Computed values

With r²SCAN, we obtain for the F-43m ZnTe host with indium incorporated at 3.12% of the zinc lattice positions (5.6×10²⁰ cm⁻³) (periodic array of neutral dopants, at the undoped r2SCAN+rVV10 lattice) (remark: not checked against measurements) a mean linear lattice strain if the cell were freed of 0.416 %, a linear lattice strain per dopant density of 7.48 Å³ and a calculated change in the band gap from the dopants' lattice strain alone of -0.064 eV.
With r²SCAN, we obtain for heavily rhenium-doped β-Ga<sub>2</sub>O<sub>3</sub> (C2/m) with dopants occupying 4.17% of the gallium sites (1.6×10²¹ atoms/cm³) (periodic array of neutral dopants, site beside 6 O, at the undoped r2SCAN lattice, site symmetry m) (remark: not checked against measurements) a mean linear lattice strain if the cell were freed of 0.390 %, a lattice strain along a if the cell were freed of 0.278 %, a lattice strain along b if the cell were freed of 0.676 %, a lattice strain normal to a and b if the cell were freed of 0.217 %, a linear lattice strain per dopant density of 2.46 Å³ and a calculated change in the band gap from the dopants' lattice strain alone of -0.090 eV.
With r²SCAN, we obtain for the F-43m GaP host with germanium incorporated at 1.56% of the phosphorus lattice positions (3.9×10²⁰ cm⁻³) (periodic array of neutral dopants, at the undoped r2SCAN lattice) (remark: not checked against measurements) a mean linear lattice strain if the cell were freed of 0.072 %, a linear lattice strain per dopant density of 1.86 Å³ and a calculated change in the band gap from the dopants' lattice strain alone of 0.004 eV.
Calculations on wurtzite CdSe (P63mc) with Al on 6.25% of the Cd sites (1.1×10²¹ cm⁻³) (periodic array of neutral dopants, at the undoped r2SCAN+rVV10 lattice) with r²SCAN (remark: not checked against measurements) yield a mean linear lattice strain if the cell were freed of -0.094 %, a lattice strain along c if the cell were freed of -0.008 %, a lattice strain perpendicular to c if the cell were freed of -0.137 %, a linear lattice strain per dopant density of -0.85 Å³ and a calculated change in the band gap from the dopants' lattice strain alone of 0.004 eV.
Calculations on the F-43m ZnTe host with sodium incorporated at 1.56% of the zinc lattice positions (2.8×10²⁰ cm⁻³) (periodic array of neutral dopants, at the undoped r2SCAN+rVV10 lattice) with r²SCAN (remark: not checked against measurements) yield a mean linear lattice strain if the cell were freed of 0.137 %, a linear lattice strain per dopant density of 4.93 Å³ and a calculated change in the band gap from the dopants' lattice strain alone of -0.021 eV.
Calculations on AlSb (F-43m) with Si on 3.12% of the Al sites (5.4×10²⁰ cm⁻³) (periodic array of neutral dopants, at the undoped r2SCAN+rVV10 lattice) with r²SCAN (remark: not checked against measurements) yield a mean linear lattice strain if the cell were freed of -0.016 %, a linear lattice strain per dopant density of -0.30 Å³ and a calculated change in the band gap from the dopants' lattice strain alone of -0.001 eV.
With r²SCAN, we obtain for heavily tantalum-doped β-Ga<sub>2</sub>O<sub>3</sub> (C2/m) with dopants occupying 4.17% of the gallium sites (1.6×10²¹ atoms/cm³) (periodic array of neutral dopants, site beside 6 O, at the undoped r2SCAN lattice, site symmetry m) (remark: not checked against measurements) a mean linear lattice strain if the cell were freed of 0.684 %, a lattice strain along a if the cell were freed of 0.529 %, a lattice strain along b if the cell were freed of 0.965 %, a lattice strain normal to a and b if the cell were freed of 0.556 %, a linear lattice strain per dopant density of 4.31 Å³ and a calculated change in the band gap from the dopants' lattice strain alone of -0.162 eV.
With r²SCAN, we obtain for MgZnO2 (Pmc21) with Nb on 6.25% of the Mg sites (1.3×10²¹ cm⁻³) (ordered alloy, periodic array of neutral dopants, at the undoped r2SCAN lattice) (remark: not checked against measurements) a mean linear lattice strain if the cell were freed of 0.414 %, a lattice strain along a if the cell were freed of 0.828 %, a lattice strain along b if the cell were freed of 0.666 %, a lattice strain along c if the cell were freed of -0.250 %, a linear lattice strain per dopant density of 3.13 Å³ and a calculated change in the band gap from the dopants' lattice strain alone of -0.024 eV.